{"compound": "amorphous HfO2 bearing 6.7 fluorine atoms per square nanometer", "system": "C atom (bonded to 2 O) of intact adsorbed CO2, 0.84 nm⁻² coverage", "method": "r2SCAN ΔSCF on r2SCAN+rVV10 geometries", "remark": "not checked against measurements; one small patch, and a learned potential made the glass; the surface is metastable, as it has a lower form; a bond of the surface opens; less sure, as electrons probably drifted into a level that the hole pulls down", "EB(C 1s) − EB(C 1s of C bonded to 2 O in gas-phase CO2) [eV]": -0.61, "C 1s BE shift due to final-state effects, referenced to C with 2 bonded O neighbors in CO2 vapor [eV]": -2.05}
{"compound": "amorphous Si3N4 with areal densities of 4.3 × 10¹⁴ NH2/cm² and 4.3 × 10¹⁴ NH/cm²", "system": "C atom (in a molecule with no bond to the surface; bonded to H, O and 2 C) of intact adsorbed iPrOH, 0.86 nm⁻² coverage", "method": "PBEsol ΔSCF on r2SCAN+rVV10 geometries", "remark": "not checked against measurements; one small patch, and a learned potential made the glass; the surface is metastable, as it has a lower form", "C 1s core-level shift (CLS) vs. C bonded to H, O and 2 C in gas-phase iPrOH [eV]": -1.52}
{"compound": "SiO2 on 4H-SiC(1-100)", "system": "C atom (bonded to 1 C at 1.66 Å and 3 Si at 1.88 to 1.94 Å; bonded to the added C; 1.3 Å into the 4H-SiC from the interface) at C on Si's site (charge 0; 2.0 Å into the 4H-SiC from the interface) in a stack", "method": "PBEsol ΔSCF on HSE06 geometries", "remark": "atoms' shifts narrowly missed their lab check; one small model of the interface", "C 1s core-level shift relative to the mean binding energy inside defect-free 4H-SiC [eV]": 0.68, "ΔE_init(C 1s) relative to the mean binding energy inside defect-free 4H-SiC [eV]": 0.59, "final-state shift ΔE_final(C 1s) vs. the mean line inside defect-free 4H-SiC [eV]": 0.09}
{"compound": "a-SiO2 (4.1 OH/nm²)", "system": "C atom (in C16H41HfN4; bonded to 2 H, N and C; C-N 1.45 Å, C-C 1.52 Å; one of 5 alike) of reacted Hf(NEt2)4 (turned into C16H41HfN4 (with H from the slab, on O)), 0.34 nm⁻² coverage", "method": "HSE06 ΔSCF on r2SCAN+rVV10 geometries", "remark": "not checked against measurements; one small patch, and a learned potential made the glass; the surface is metastable, as it has a lower form; other products may be lower", "core-level C 1s binding-energy shift (relative to C bonded to 2 H, N and C in gaseous Hf(NEt2)4, a mean over 8 such atoms) [eV]": -0.06}
{"compound": "clean Ru(0001)", "system": "C atom (in C2H6N; bonded to 3 H and N; one of 2 alike) of the adsorbed product of the step Ti(NMe2)4 → Ti(NMe2)3* + NMe2*, 0.99 nm⁻² coverage", "method": "RPBE ΔSCF on r2SCAN+rVV10 geometries", "remark": "not checked against measurements; the product may have lower forms", "core-level C 1s binding-energy shift (relative to C bonded to 3 H and N in gaseous Ti(NMe2)4, a mean over 8 such atoms, after adding the adsorbate-free surface's work function) [eV]": -0.67}
{"compound": "bare Si(100), with buckled dimers (p(2×2))", "system": "C atom (in C6H16NSi; bonded to H, 2 C and N; one of 2 alike) of reacted SiH3(NiPr2) (split into C6H16NSi (on Si) and H (on Si)), coverage 0.85 per nm²", "method": "HSE06 ΔSCF on r2SCAN+rVV10 geometries", "remark": "not checked against measurements; other products may be lower", "core-level C 1s binding-energy shift (relative to C bonded to H, N and 2 C in gaseous SiH3(NiPr2)) [eV]": 0.00}
{"compound": "clean Ir(111)", "system": "C atom (bonded to O and Co; one of 2 alike) of intact adsorbed dicobalt hexacarbonyl tert-butylacetylene, 0.63 nm⁻² coverage", "method": "RPBE ΔSCF on r2SCAN+rVV10 geometries", "remark": "not checked against measurements; partly dissociated, with a bond stretched by over 18%; at best metastable, as a reacted form is lower", "core-level C 1s binding-energy shift (relative to C bonded to O and Co in gaseous CCTBA, a mean over 6 such atoms, after adding the adsorbate-free surface's work function) [eV]": -1.96}
{"compound": "hydroxylated monoclinic ZrO2(-111), with 4.5 bridging OH per nm²", "system": "C atom (bonded to H and 2 C; one of 3 alike) of intact adsorbed ZrCp(NMe2)3, coverage 0.75 per nm²", "method": "PBEsol ΔSCF on r2SCAN+rVV10 geometries", "remark": "not checked against measurements; partly dissociated, with a bond stretched by over 18%; a bond of the surface opens", "ΔEB(C 1s) relative to C(H, 2 C, Zr) in gaseous ZrCp(NMe2)3 [eV]": -1.56}